{"formula": "amorphous In-Ga-Zn oxide (In:Ga:Zn = 3:2:1)", "case": "O atom (neighbours Ga at 1.87 Å (which has 5 O), Ga at 2.00 Å (5 O), In at 2.25 Å (6 O); 2.87 Å from the defect) at an O vacancy holding one H (charge 0; as H on metal; the missing O was bonded to 1 In, 1 Ga and 1 Zn; nearest metals Ga at 1.9 Å, In at 2.0 Å, Zn at 2.3 Å, In at 2.8 Å and Ga at 3.0 Å)", "xc": "r2SCAN", "remark": "a learned potential made the glass; it may ionize in a larger cell; this form is never the stable one in HSE06", "s-orbital spin population in the atom's PAW sphere [electrons]": 0.005, "n_p↑ − n_p↓ within the atomic PAW sphere [electrons]": 0.033}
{"formula": "a-GaZnO (Ga:Zn = 1:2)", "case": "Zn atom (neighbours O at 1.90, 1.91, 1.92 and 2.43 Å; nearest metal Ga at 2.96 Å; 4.39 Å from the defect) at an O vacancy (charge +1; the missing O was bonded to 3 Ga; nearest metals Ga at 1.6 Å, Ga at 1.9 Å, Ga at 2.4 Å, Zn at 3.5 Å and Zn at 3.7 Å)", "xc": "LAK on r2SCAN geometries", "remark": "a learned potential made the glass; this form is never the stable one in HSE06", "s-orbital spin population in the atom's PAW sphere [electrons]": 0.002, "n_p↑ − n_p↓ within the atomic PAW sphere [electrons]": 0.003, "local d spin magnetization in the PAW sphere [electrons]": 0.002}
{"formula": "amorphous In-Ga-Zn oxide (In:Ga:Zn = 1:4:1)", "case": "O atom (neighbours Ga at 1.87 Å (which has 4 O), Zn at 2.01 Å (4 O), Ga at 2.26 Å (5 O), In at 2.36 Å (5 O); H at 2.28 Å; 2.28 Å from the defect) at interstitial H (charge 0; as H on metal; nearest metals Zn at 1.7 Å, Zn at 1.8 Å, Ga at 2.9 Å, Ga at 3.0 Å and In at 3.1 Å)", "xc": "r2SCAN", "remark": "a learned potential made the glass; the structure isn't a minimum in HSE06; this form is never the stable one in HSE06", "s-orbital spin population in the atom's PAW sphere [electrons]": 0.006, "n_p↑ − n_p↓ within the atomic PAW sphere [electrons]": 0.134}
{"formula": "a-InGaO (In:Ga = 1:2)", "case": "In atom (neighbours O at 2.06, 2.10, 2.14, 2.15 and 2.16 Å; nearest metal Ga at 3.13 Å; 3.86 Å from the defect) at an O vacancy (charge +1; the missing O was bonded to 1 In and 2 Ga; nearest metals In at 2.1 Å, Ga at 2.3 Å, Ga at 2.4 Å, In at 3.1 Å and Ga at 3.5 Å)", "xc": "HSE06 on r2SCAN geometries", "remark": "a learned potential made the glass; this form is never the stable one in HSE06", "s-orbital spin population in the atom's PAW sphere [electrons]": 0.002, "n_p↑ − n_p↓ within the atomic PAW sphere [electrons]": 0.000, "local d spin magnetization in the PAW sphere [electrons]": 0.000}
{"formula": "a-InZnO (In:Zn = 2:1)", "case": "In atom (neighbours O at 2.08, 2.18, 2.22, 2.26 and 2.28 Å; nearest metal In at 3.01 Å; 1.88 Å from the defect) at an O vacancy (charge +1; the missing O was bonded to 3 In; nearest metals In at 1.5 Å, In at 1.9 Å, In at 3.4 Å, Zn at 3.5 Å and In at 3.5 Å)", "xc": "r2SCAN", "remark": "a learned potential made the glass; it may ionize in a larger cell; this form is never the stable one in HSE06", "s-orbital spin population in the atom's PAW sphere [electrons]": 0.028, "n_p↑ − n_p↓ within the atomic PAW sphere [electrons]": 0.031, "local d spin magnetization in the PAW sphere [electrons]": 0.012}
{"formula": "In-Ga-Zn oxide (amorphous, 10:1:1 metal atomic ratio)", "case": "In atom (neighbours O at 2.12, 2.13, 2.15, 2.19 and 2.37 Å; nearest metal In at 3.38 Å; 2.23 Å from the defect) at an O vacancy (charge +1; the missing O was bonded to 3 In; nearest metals In at 1.7 Å, In at 2.2 Å, In at 2.3 Å, In at 3.2 Å and In at 3.6 Å)", "xc": "LAK on r2SCAN geometries", "remark": "a learned potential made the glass; this form is never the stable one in HSE06", "s-orbital spin population in the atom's PAW sphere [electrons]": 0.005, "n_p↑ − n_p↓ within the atomic PAW sphere [electrons]": 0.009, "local d spin magnetization in the PAW sphere [electrons]": 0.008}
{"formula": "In-Ga-Zn oxide (amorphous, 1:3:2 metal atomic ratio)", "case": "O atom (neighbours Ga at 1.84 Å (which has 4 O), Ga at 2.05 Å (6 O), In at 2.16 Å (5 O); 3.23 Å from the defect) at an O vacancy (charge +1; the missing O was bonded to 1 In and 2 Zn; nearest metals In at 2.0 Å, Zn at 2.0 Å, Zn at 2.5 Å, In at 3.4 Å and In at 3.4 Å)", "xc": "r2SCAN", "remark": "a learned potential made the glass; this form is never the stable one in HSE06", "s-orbital spin population in the atom's PAW sphere [electrons]": 0.004, "n_p↑ − n_p↓ within the atomic PAW sphere [electrons]": 0.046}
{"formula": "In-Ga-Zn oxide (amorphous, 1:2:1 metal atomic ratio)", "case": "O atom (neighbours Zn at 2.10 Å (which has 4 O), In at 2.13 Å (6 O), In at 2.17 Å (4 O), In at 2.18 Å (6 O); 3.39 Å from the defect) at an O vacancy (charge +1; the missing O was bonded to 1 In and 2 Zn; nearest metals Zn at 1.8 Å, In at 1.8 Å, Zn at 1.9 Å, Ga at 3.5 Å and Ga at 3.7 Å)", "xc": "LAK on r2SCAN geometries", "remark": "a learned potential made the glass; this form is never the stable one in HSE06", "s-orbital spin population in the atom's PAW sphere [electrons]": 0.007, "n_p↑ − n_p↓ within the atomic PAW sphere [electrons]": 0.059}
{"formula": "amorphous Ga-Zn oxide (Ga:Zn = 1:5)", "case": "Ga atom (neighbours O at 1.83, 1.86, 1.87 and 1.97 Å; nearest metal Zn at 2.99 Å; 4.58 Å from the defect) at an O vacancy (charge +1; the missing O was bonded to 1 Ga and 2 Zn; nearest metals Ga at 1.8 Å, Zn at 1.8 Å, Zn at 1.8 Å, Zn at 3.1 Å and Zn at 3.4 Å)", "xc": "HSE06 on r2SCAN geometries", "remark": "a learned potential made the glass; this form is never the stable one in HSE06", "s-orbital spin population in the atom's PAW sphere [electrons]": 0.005, "n_p↑ − n_p↓ within the atomic PAW sphere [electrons]": 0.006, "local d spin magnetization in the PAW sphere [electrons]": 0.001}
{"formula": "glassy Ga₂O₃", "case": "H atom (neighbours Ga at 1.58 Å (which has 3 O), Ga at 1.73 Å (5 O); nearest O at 2.46 and 2.48 Å) at an O vacancy holding one H (charge 0; as H on metal; the missing O was bonded to 3 Ga; nearest metals Ga at 2.2 Å, Ga at 2.4 Å, Ga at 2.6 Å, Ga at 3.1 Å and Ga at 3.3 Å)", "xc": "r2SCAN", "remark": "a learned potential made the glass; this form is never the stable one in HSE06", "s-orbital spin population in the atom's PAW sphere [electrons]": 0.003}
{"formula": "a-InGaO (In:Ga = 2:1)", "case": "In atom (neighbours O at 2.06, 2.09, 2.13, 2.15 and 2.18 Å; nearest metal Ga at 2.88 Å; 4.7 Å from the defect) at an O vacancy holding one H (charge 0; as H on metal; the missing O was bonded to 2 In and 1 Ga; nearest metals In at 1.9 Å, In at 2.0 Å, Ga at 2.7 Å, In at 3.4 Å and In at 3.6 Å)", "xc": "r2SCAN", "remark": "a learned potential made the glass; it may ionize in a larger cell; this form is never the stable one in HSE06", "s-orbital spin population in the atom's PAW sphere [electrons]": 0.004, "n_p↑ − n_p↓ within the atomic PAW sphere [electrons]": 0.000, "local d spin magnetization in the PAW sphere [electrons]": 0.001}
{"formula": "In-Ga-Zn oxide (amorphous, 5:1:6 metal atomic ratio)", "case": "In atom (neighbours O at 2.09, 2.15, 2.15, 2.16 and 2.24 Å; nearest metal Zn at 2.99 Å; 5.34 Å from the defect) at an O vacancy (charge +1; the missing O was bonded to 3 In and 1 Zn; nearest metals Zn at 1.8 Å, In at 2.3 Å, In at 2.5 Å, In at 2.8 Å and In at 2.9 Å)", "xc": "LAK on r2SCAN geometries", "remark": "a learned potential made the glass; it may ionize in a larger cell; this form is never the stable one in HSE06", "s-orbital spin population in the atom's PAW sphere [electrons]": 0.003, "n_p↑ − n_p↓ within the atomic PAW sphere [electrons]": 0.002, "local d spin magnetization in the PAW sphere [electrons]": 0.001}